Computed values

We ran LAK on r²SCAN geometries on a Ga atom (neighbours O at 1.82, 1.83 and 1.83 Å; H at 1.66 Å; nearest metal Ga at 2.84 Å; 1.66 Å from the defect) at an O vacancy holding one H (charge 0; as H on metal; the missing O was bonded to 1 Ga and 2 Zn; nearest metals Zn at 1.9 Å, Ga at 1.9 Å, Zn at 2.2 Å, Ga at 2.8 Å and Zn at 2.9 Å) in InGaZnO₄ in the amorphous state (remark: a learned potential made the glass; the structure isn't a minimum in HSE06; this form is never the stable one in HSE06) and found that its l = 0 component of the spin population in the atom's PAW augmentation sphere is 0.011 electrons, its α minus β p-electron population in the atom's PAW sphere is 0.019 electrons and its nd↑ − nd↓ in the atom's PAW sphere is 0.002 electrons.